Computed values

NaBaAg [P-6m2] | r2SCAN, for the best-conducting or the mean polarisation | energy of the lowest-lying plasmon mode for the most conducting or the mean polarization 5.34 eV
SrTh2N2F4 [I4/mmm] | DFT-r2SCAN | electronic dielectric constant 3.89 | min. optical phonon freq. (Γ point) 76 1/cm | highest Γ-point phonon frequency including LO–TO splitting 641 1/cm | summed width of the hyperbolic frequency windows 420 1/cm